PET-OMat-S (machine-learned potential) run on Ni₂PtIrSi₄ (Pm, #6), neutral point defect Niᵢ, 32-atom cell, from the pure elements finished: ΔE_f = 0.38 eV
LDA run on Zn4TeSe3 (R3m), neutral Zn-on-Se antisite (site 3 of 3), 32-atom cell, from the pure elements (remark: doubtful: it includes the strain energy of another functional's geometry) finished: ΔE_f = 3.75 eV
PBEsol run on Zr4Al2CN (P-3m1), neutral N vacancy, 32-atom cell, from the pure elements finished: ΔE_f = 4.90 eV
r2SCAN run on rutile HfO₂, neutral point defect V_O, 24-atom cell, O-rich finished: ΔE_f = 7.51 eV
r2SCAN run on HfSiSe (P4/nmm, #129), neutral point defect V_Si, 24-atom cell, from the pure elements (remark: doubtful: it includes the strain energy of another functional's geometry) finished: ΔE_f = 2.38 eV
PBE run on fluorite-type CuAl₂, neutral point defect V_Al, 48-atom cell, Cu-rich finished: ΔE_f = 1.77 eV
rev-vdW-DF2 run on ordered MoS₀.₇₅Te₁.₂₅ (P3m1, #156), neutral point defect Oᵢ, 36-atom cell, from the pure elements finished: ΔE_f = -1.25 eV
r2SCAN run on Cu₅Pt (Cmmm, #65), neutral point defect Pt_Cu (site 3 of 3), 36-atom cell, Pt-rich finished: ΔE_f = -0.34 eV